{"formula": "Ge2BiSbTe2Se3", "sg": "Cm", "xc": "PET-MAD-S 1.6 (machine-learned potential)", "enthalpy of formation [eV/atom]": -0.16}
{"formula": "FeB-type titanium monosilicide", "xc": "r2SCAN", "enthalpy of formation [eV/atom]": -0.80, "observed": "formation enthalpy -164.6 kJ/mol (298 K)"}
{"formula": "NiPdSi2", "sg": "P21", "xc": "PBEsol", "enthalpy of formation [eV/atom]": -0.44}
{"formula": "TaNSe", "sg": "P2_1/c", "xc": "PET-OMat-S (machine-learned potential)", "enthalpy of formation [eV/atom]": -0.71}
{"formula": "Na3Au3Sb2", "sg": "R-3m", "xc": "PET-MAD-S 1.6 (machine-learned potential)", "enthalpy of formation [eV/atom]": -0.42}
{"formula": "BaZn2", "sg": "Imma", "xc": "PBE", "enthalpy of formation [eV/atom]": -0.18}
{"formula": "iridium ditelluride", "sg": "C2/m", "xc": "PBEsol", "remark": "doubtful", "enthalpy of formation [eV/atom]": -0.24}
{"formula": "Sc3CdAg2Sn3", "sg": "Amm2", "xc": "PBE", "remark": "doubtful: it includes the strain energy of another functional's geometry", "enthalpy of formation [eV/atom]": -0.40}
{"formula": "cadmium metasilicate", "sg": "R32", "xc": "MACE-MPA-0 (machine-learned potential)", "enthalpy of formation [eV/atom]": -1.94, "observed": "CdSiO3 (phase not stated): formation enthalpy -1189 kJ/mol (298 K)"}
{"formula": "ordered Al0.5In1.5GaTe2S2", "sg": "Pm", "xc": "PBE", "enthalpy of formation [eV/atom]": -0.37}
{"formula": "orpiment (arsenious sulfide)", "xc": "rev-vdW-DF2", "enthalpy of formation [eV/atom]": -0.23, "observed": "formation enthalpy -91.6 kJ/mol (orpiment, 298.15 K)"}
{"formula": "VSnS4", "sg": "P2/m", "case": "atomically thin sheet, thickness 1 layer", "xc": "PET-OMat-S (machine-learned potential)", "remark": "doubtful: it includes the strain energy of another functional's geometry", "enthalpy of formation [eV/atom]": -0.53}
{"formula": "CaCH2O3Cl", "sg": "C2/m", "xc": "PBE", "remark": "doubtful: it includes the strain energy of another functional's geometry", "enthalpy of formation [eV/atom]": -1.66}
{"formula": "InAlO3", "sg": "R-3c", "xc": "SevenNet-l3i5 (machine-learned potential)", "enthalpy of formation [eV/atom]": -2.19}
{"formula": "ordered In0.5Ga0.5N", "sg": "P3m1", "xc": "LDA", "enthalpy of formation [eV/atom]": -0.42}
{"formula": "TaNbN", "sg": "P3m1", "xc": "SevenNet-0 (machine-learned potential)", "enthalpy of formation [eV/atom]": -0.83}
{"formula": "ordered LiTa0.5Nb0.5O3", "sg": "C2", "xc": "BLYP", "enthalpy of formation [eV/atom]": -2.80}
{"formula": "ordered AlTe0.5Se0.5", "sg": "R3m", "xc": "PBE+D3(BJ)", "enthalpy of formation [eV/atom]": -0.44}
{"formula": "rock-salt cadmium(II) telluride", "xc": "LDA", "remark": "doubtful: it includes the strain energy of another functional's geometry", "enthalpy of formation [eV/atom]": -0.20, "observed": "CdTe (F-43m): formation enthalpy -24 kcal/mol (300 K)"}
{"formula": "TaW3CN3", "sg": "P3m1", "xc": "PET-OMat-S (machine-learned potential)", "enthalpy of formation [eV/atom]": -0.40}
{"formula": "ordered Hf0.5Zr0.5O2", "sg": "I4_1/a", "xc": "SevenNet-0 (machine-learned potential)", "enthalpy of formation [eV/atom]": -3.44}
{"formula": "ordered Sc0.75In0.25N", "sg": "P2/c", "xc": "PET-OMAD-S (machine-learned potential)", "enthalpy of formation [eV/atom]": -1.51}
{"formula": "Mg2AsI", "sg": "P3m1", "xc": "PET-OMat-S (machine-learned potential)", "enthalpy of formation [eV/atom]": -0.77}
{"formula": "TaNbP2", "sg": "Imm2", "xc": "RPBE", "remark": "doubtful: it includes the strain energy of another functional's geometry", "enthalpy of formation [eV/atom]": -0.94}
{"formula": "ordered Ta1.5Nb0.5VN3", "sg": "P321", "xc": "vdW-DF-cx", "remark": "doubtful: it includes the strain energy of another functional's geometry", "enthalpy of formation [eV/atom]": -1.32}
{"formula": "Nb3CN2", "sg": "Immm", "xc": "optB88-vdW", "remark": "doubtful: it includes the strain energy of another functional's geometry", "enthalpy of formation [eV/atom]": -1.00}
{"formula": "ordered HfSnS1.5Te2Se0.5", "sg": "Pm", "xc": "PBE+D3(BJ)", "enthalpy of formation [eV/atom]": -0.70}
{"formula": "barium hafnium sulfide", "sg": "P3m1", "xc": "PET-OMat-S (machine-learned potential)", "enthalpy of formation [eV/atom]": -1.56}
{"formula": "Ti2TaRuO8", "sg": "Immm", "xc": "MACE-MPA-0 (machine-learned potential)", "enthalpy of formation [eV/atom]": -2.64}
{"formula": "In2AlP3", "sg": "Imm2", "xc": "PW91", "remark": "doubtful: it includes the strain energy of another functional's geometry", "enthalpy of formation [eV/atom]": -0.38}
{"formula": "Si3C", "sg": "R3m", "xc": "PBE", "enthalpy of formation [eV/atom]": 0.28}
{"formula": "AuCuSn2", "sg": "Pnnm", "xc": "PBEsol", "enthalpy of formation [eV/atom]": -0.14}